Simulation summary

rev-vdW-DF2 run on TiCpCl3 adsorbed on Al-terminated γ-TiAl(110) precovered with 5.8 C2H5 per nm², 1.37 nm² cell (remark: the surface itself rearranges; may include a further rebuilding of the surface) finished: longest Ti-C bond length within the adsorbate = 2.37 Å, C-C bond length within the adsorbate = 1.42 Å, longest Ti-Cl bond length within the adsorbate = 2.24 Å
rev-vdW-DF2 run on TiCpCl3 adsorbed on Al-terminated Al3Ti(110) precovered with 5.0 C2H5 per nm², 1.4 nm² cell finished: longest Ti-C bond length within the adsorbate = 2.37 Å, C-C bond length within the adsorbate = 1.42 Å, Ti-Cl bond length within the adsorbate = 2.23 Å